- gas-phase conversion of Ga(C<sub>2</sub>H<sub>5</sub>)<sub>2</sub>(CH<sub>3</sub>O) to Ga(C<sub>2</sub>H<sub>5</sub>)(CH<sub>3</sub>O)<sub>2</sub> via protonolysis by CH<sub>3</sub>OH with release of C<sub>2</sub>H<sub>6</sub>: CCSD(T)//ωB97X-D3(BJ) 298 K reaction enthalpy -77.9 kJ mol⁻¹
- gas-phase protolysis Hf(N(CH3)2)3Cp + HI → Hf(N(CH3)2)3I + CpH: r²SCAN-D4//ωB97X-D3(BJ) (remark: the same calculation in ωB97M-V missed its lab check on transition metals' reaction enthalpies) 298 K reaction enthalpy -34.2 kJ mol⁻¹